Crystal & Symmetry & System & Method & Remark & Result \\
\hline
BaSr3Co2Pd2N2 & Fmmm & -0.5% biaxial strain in the (010) plane & HSE06 & - & average volume per atom 20.8 Å^3/atom \\
TaNb5As2P4 & Imm2 & -3% biaxial strain in the (001) plane & PBEsol & without LO-TO splitting & highest Γ-point phonon frequency 403 cm^-1 \\
rhombohedral MgRh$_{5}$ & R32 & biaxially strained by -1.2% in the (0001) plane & PET-OMat-S (machine-learned potential) & - & strain-induced change in total energy 4.026 meV atom⁻¹; mean biaxial stress (tension positive) -3.867 GPa \\
InGa2P3 & I-4m2 & -1.5% biaxial strain in the (001) plane & TASK & - & calculated band gap E$_{g}$ 2.25 eV \\
Nb2TaVC4 & R-3m & - & SG4 & - & average volume per atom 10.4 Å^3/atom \\
monoclinic HgAlTlSnBr$_{4}$ & Cm & - & PET-MAD-S 1.6 (machine-learned potential) & doubtful: it relaxed to a cell whose proportions differ from the given one's by over 8% & shear modulus (VRH average) 6.75 GPa; polycrystalline Young's modulus (Hill) 17.52 GPa; maximum zone-centre vibrational frequency of the computational cell 187.3 cm^-1; E$_{mix}$ (ref. HgTl$_{2}$SnBr$_{4}$ and HgAl$_{2}$SnBr$_{4}$, both C2/m) 13.53 meV atom⁻¹; polycrystalline Poisson's ratio ν (Hill average) 0.298; longitudinal sound velocity v$_{l}$ (polycrystalline) 2.050 km/s \\
hexagonal WReS$_{4}$ & P-6m2 & - & HSE06+D3(BJ) & doubtful: the run may have ended in a false, metastable or unconverged electronic or spin state & calculated band gap E$_{g}$ 0.00 eV \\
hexagonal Ti$_{6}$BP$_{2}$ & P-62m & - & LDA & - & enthalpy of formation -1.05 eV atom⁻¹ \\
orthorhombic Ga$_{3}$BP$_{4}$ & Amm2 & - & v2-sregTM & - & harmonic mean of the directional hole effective masses 0.244 m0 \\
monoclinic GaAlP$_{2}$ & P2/m & - & r²SCAN & - & enthalpy of formation -0.39 eV atom⁻¹ \\
rhombohedral Ti$_{2}$Ni$_{2}$GeSi & R3m & - & SevenNet-l3i5 (machine-learned potential) & - & enthalpy of formation -0.75 eV atom⁻¹ \\
orthorhombic Sr$_{2}$AuCu & Amm2 & - & PET-MAD-S 1.6 (machine-learned potential) & - & softest optical mode frequency at q = 0 (negative if unstable) 83.25 cm^-1 \\